formula  system  functional  remark  result
the reaction SiN(CH3)2* + H* → HN(CH3)2* + Si* on Co/Si-terminated CoSi2(110)  -  harmonic transition-state theory on optB88-vdW//rev-vdW-DF2  the same calculation in rev-vdW-DF2 missed its lab check on barriers; the saddle is only one stage's, and another may be higher; DFT didn't follow the whole path  log10 of the forward rate constant in s⁻¹ (200 °C, per site at unit coverages) -0.3; log10 of the forward rate constant in s⁻¹ (300 °C, per site at unit coverages) 2.1; log10 of the forward rate constant in s⁻¹ (400 °C, per site at unit coverages) 3.7; log10 of the backward rate constant in s⁻¹ (300 °C, per site at unit coverages) 6.1
reaction Ti(N(CH3)2)3(Cp)* → Ti(N(CH3)2)2(Cp)* + N(CH3)2* on Si-terminated C54-TiSi2(111) precovered with 7.7 CH3 per nm²  1.82 nm² cell  harmonic transition-state theory on optB88-vdW//rev-vdW-DF2  the same calculation in rev-vdW-DF2 missed its lab check on clean surfaces' barriers; the surface itself rearranges; an adsorbed state may be short-lived; the barrier may be too high, as the path starts above the reactants' lowest state; the layer rearranges into a higher form than its reference, and a lower one may exist; may be too fast, as any rise to the separated fragments isn't counted  log10 of the forward rate constant in s⁻¹ (200 °C) -12.2; log10 of the forward rate constant in s⁻¹ (300 °C) -8.0; log10 of the forward rate constant in s⁻¹ (400 °C) -5.1
reaction Rh(C2H4)2(Cp)* + H* → Rh(C2H4)2* + CpH* on Rh(100)  -  harmonic transition-state theory on r²SCAN+rVV10//rev-vdW-DF2  the same calculation in rev-vdW-DF2 missed its lab check on barriers; an adsorbate's ring lies on the surface, and has nearly left its metal; the path may rise further; the barrier may be far too high, as the path may not begin at the reactant's lowest pose; only an estimate, as no saddle converged  log10 of the forward rate constant in s⁻¹ (200 °C, per site at unit coverages) 1.2; log10 of the forward rate constant in s⁻¹ (300 °C, per site at unit coverages) 3.1; log10 of the forward rate constant in s⁻¹ (400 °C, per site at unit coverages) 4.5
the reaction Al(N(CH3)2)2* → Al(N(CH3)2)* + N(CH3)2* on Al-terminated θ-CuAl2(001) precovered with 13.7 O per nm²  1.46 nm² cell  harmonic transition-state theory on optB88-vdW//rev-vdW-DF2  the same calculation in rev-vdW-DF2 missed its lab check on clean surfaces' barriers; the surface itself rearranges; the layer rearranges into a lower form than its reference; the layer has a lower arrangement that the search missed; the saddle has no imaginary mode on a rigid slab; counts from the reactant's rearranged layer; may include a further rebuilding of the surface  log10 of the forward rate constant in s⁻¹ (200 °C) 11.6; log10 of the forward rate constant in s⁻¹ (300 °C) 11.9; log10 of the forward rate constant in s⁻¹ (400 °C) 12.1
the reaction Al(CH3)2Cl* → Al(CH3)Cl* + CH3* on Al-terminated RuAl(100) precovered with 1.9 dmbd per nm²  1.61 nm² cell, dmbd: 2,3-dimethylbutadiene  harmonic transition-state theory on RPBE//rev-vdW-DF2  may be too fast, as any rise to the separated fragments isn't counted  log10 of the forward rate constant in s⁻¹ (200 °C) 4.8; log10 of the forward rate constant in s⁻¹ (300 °C) 6.3; log10 of the forward rate constant in s⁻¹ (400 °C) 7.3; log10 of the reaction probability per collision from the gas (300 °C, if the layer doesn't block it) -13.6
reaction TiCpCl3* → Ti(cyclo[CCHCHCHCH])Cl3* + H* on Al-terminated γ-TiAl(110) precovered with 3.7 CH3CH(CH2)CH3 per nm²  1.37 nm² cell  harmonic transition-state theory on optB88-vdW//rev-vdW-DF2  the same calculation in rev-vdW-DF2 missed its lab check on clean surfaces' barriers; the surface itself rearranges; the layer rearranges into a higher form than its reference, and a lower one may exist; may include a further rebuilding of the surface; may be too fast, as any rise to the separated fragments isn't counted  log10 of the forward rate constant in s⁻¹ (200 °C) -6.1; log10 of the forward rate constant in s⁻¹ (300 °C) -3.0; log10 of the forward rate constant in s⁻¹ (400 °C) -0.8; log10 of the reaction probability per collision from the gas (300 °C, if the layer doesn't block it) -14.1
reaction Al(CH₃)₂ClF* → Al(CH₃)₂Cl* + F* on Al-terminated D023-ZrAl₃(110)  -  harmonic transition-state theory on r²SCAN+rVV10//rev-vdW-DF2  the same calculation in rev-vdW-DF2 missed its lab check on barriers  log10 of the forward rate constant in s⁻¹ (200 °C) 2.0; log10 of the forward rate constant in s⁻¹ (300 °C) 3.9; log10 of the forward rate constant in s⁻¹ (400 °C) 5.3; log10 of the backward rate constant in s⁻¹ (300 °C, per site at unit coverages) 5.0
reaction SiCH3* → CH3* + Si* on Si-terminated NbSi2(10-12) precovered with 9.8 C per nm²  1.53 nm² cell  harmonic transition-state theory on rev-vdW-DF2  this method missed its lab check on clean surfaces' barriers; the surface itself rearranges; the layer rearranges into a lower form than its reference; the layer has a lower arrangement that the search missed; counts from the reactant's rearranged layer; the top may be too high, as its layer is in a higher form than the reactant's; the search may have missed a lower arrangement of the layer; may include a further rebuilding of the surface; the layer is metastable  log10 of the forward rate constant in s⁻¹ (200 °C) -6.2; log10 of the forward rate constant in s⁻¹ (300 °C) -2.9; log10 of the forward rate constant in s⁻¹ (400 °C) -0.6
AlH₂F(a) → AlH₂(a) + F(a) on the Al-terminated (100) face of NiAl  -  harmonic transition-state theory on rev-vdW-DF2  this method missed its lab check on barriers  log10 of the forward rate constant in s⁻¹ (200 °C) 8.4; log10 of the forward rate constant in s⁻¹ (300 °C) 9.0; log10 of the forward rate constant in s⁻¹ (400 °C) 9.5; log10 of the backward rate constant in s⁻¹ (300 °C, per site at unit coverages) 7.5; log10 of the reaction probability per collision from the gas (300 °C) 0.0
bimolecular surface reaction of Zn(C₂H₅)₂ and WCl₆ adsorbates to Zn(C₂H₅)₂Cl and WCl₅ adsorbates on the (110) face of tungsten  -  harmonic transition-state theory on optB88-vdW//rev-vdW-DF2  the same calculation in rev-vdW-DF2 missed its lab check on barriers; only an estimate, as no saddle converged  log10 of the forward rate constant in s⁻¹ (200 °C, per site at unit coverages) 6.7; log10 of the forward rate constant in s⁻¹ (300 °C, per site at unit coverages) 7.7; log10 of the forward rate constant in s⁻¹ (400 °C, per site at unit coverages) 8.4
the reaction CHC(O)CC(CH)O* → CHC(O)CCO* + CH* on Ir(100)  -  harmonic transition-state theory on optB88-vdW//rev-vdW-DF2  the same calculation in rev-vdW-DF2 missed its lab check on barriers  log10 of the forward rate constant in s⁻¹ (200 °C) 5.2; log10 of the forward rate constant in s⁻¹ (300 °C) 6.7; log10 of the forward rate constant in s⁻¹ (400 °C) 7.7; log10 of the backward rate constant in s⁻¹ (300 °C, per site at unit coverages) 4.8
elementary step HCOOH* → HCOO* + H* on C₂H₅-covered Ru(10-15) with 5.9 preadsorbed C₂H₅ per nm²  1.35 nm² cell  harmonic transition-state theory on optB88-vdW//rev-vdW-DF2  the same calculation in rev-vdW-DF2 missed its lab check on clean surfaces' barriers; the layer rearranges into a higher form than its reference, and a lower one may exist; the layer has a lower arrangement that the search missed; the search may have missed a lower arrangement of the layer  log10 of the forward rate constant in s⁻¹ (200 °C) 12.1; log10 of the forward rate constant in s⁻¹ (300 °C) 12.3; log10 of the forward rate constant in s⁻¹ (400 °C) 12.4
the reaction chd* → cyclo[CH2CHCHCHCHCH]* + H* on Mo(110) precovered with 2.3 (Cp) per nm²  1.75 nm² cell, chd: 1,3-cyclohexadiene  harmonic transition-state theory on RPBE//rev-vdW-DF2  may be too fast, as any rise to the separated fragments isn't counted; the reactant is unbound in this method, so this means little  log10 of the forward rate constant in s⁻¹ (200 °C) 11.8; log10 of the forward rate constant in s⁻¹ (300 °C) 12.1; log10 of the forward rate constant in s⁻¹ (400 °C) 12.3
surface reaction NH₃* + F* → NH₂* + HF* on NiSi(010) (setting b < a < c) with a mixed Ni/Si surface termination  -  harmonic transition-state theory on optB88-vdW//rev-vdW-DF2  the same calculation in rev-vdW-DF2 missed its lab check on barriers  log10 of the forward rate constant in s⁻¹ (200 °C, per site at unit coverages) -1.6; log10 of the forward rate constant in s⁻¹ (300 °C, per site at unit coverages) 1.4; log10 of the forward rate constant in s⁻¹ (400 °C, per site at unit coverages) 3.4; log10 of the backward rate constant in s⁻¹ (300 °C, per site at unit coverages) 12.7
reaction Hf(HN(CH3)2)Cp(NH)* → HfCp(NH)* + HN(CH3)2* on Hf/N-terminated HfN(100)  -  harmonic transition-state theory on r²SCAN+rVV10//rev-vdW-DF2  the same calculation in rev-vdW-DF2 missed its lab check on barriers  log10 of the forward rate constant in s⁻¹ (200 °C) 11.8; log10 of the forward rate constant in s⁻¹ (300 °C) 12.0; log10 of the forward rate constant in s⁻¹ (400 °C) 12.1; log10 of the backward rate constant in s⁻¹ (300 °C, per site at unit coverages) 4.3
reaction Ta(HN(CH3)2)(N(CH3)2)2(NH)* → Ta(N(CH3)2)2(NH)* + HN(CH3)2* on N-terminated ε-TaN(10-11)  -  harmonic transition-state theory on rev-vdW-DF2  this method missed its lab check on barriers  log10 of the forward rate constant in s⁻¹ (200 °C) 10.8; log10 of the forward rate constant in s⁻¹ (300 °C) 11.5; log10 of the forward rate constant in s⁻¹ (400 °C) 12.0; log10 of the backward rate constant in s⁻¹ (300 °C, per site at unit coverages) 0.3